Calculated properties

## initially bare Cu(111), then modified (added H: 1.5 per nm²), recoil ejection of H from the surface, kick along the outward normal to the H atom, which has 3 H-Cu bonds to the surface and is outermost, 0.66 nm² cell at 0 K, one trajectory after a recoil of 2.719 eV
r2SCAN molecular dynamics results
net potential-energy increase ΔEp after 2.43 fs: 0.51 eV
net potential-energy increase ΔEp after 5.37 fs: 1.48 eV
net potential-energy increase ΔEp after 9.68 fs: 2.23 eV
net potential-energy increase ΔEp after 15.17 fs: 2.47 eV